First-principles data

r²SCAN predicts that a Si self-interstitial (Siᵢ) in β-silicon nitride (space group P6₃/m) (charge state +2) (remark: such values missed their lab check) has an initial-state N 1s core-level shift (CLS) in binding energy vs. pristine bulk, mean over 2 atoms 2.1 Å from the defect centre of 2.48 eV, an initial-state N 1s BE shift vs. pristine bulk (one atom at 2.5 Å from the defect center, lower-valued of 2 distinct environments there) of 1.57 eV, a N 1s BE shift vs. defect-free bulk in the initial-state approximation (single atom 2.5 Å from the defect centre, higher-valued of 2 environments at this distance) of 1.65 eV, an initial-state N 1s BE shift vs. pristine bulk (one atom, 2.8 Å from defect center) of 1.03 eV, an initial-state N 1s BE shift vs. pristine bulk (one atom, 2.9 Å from defect center) of 1.08 eV and an initial-state N 1s BE shift vs. pristine bulk (one atom, 3.0 Å from defect center) of 1.33 eV. r²SCAN predicts that Se on N's site in wurtzite GaN (space group P63mc) (charge +1) (remark: such values missed their lab check) has an initial-state N 1s core-level shift (CLS) in binding energy vs. pristine bulk, mean over 3 atoms 3.2 Å from the defect centre of 0.40 eV and an initial-state N 1s core-level shift (CLS) in binding energy vs. pristine bulk, mean over 9 atoms 3.3 Å from the defect centre of 0.46 eV.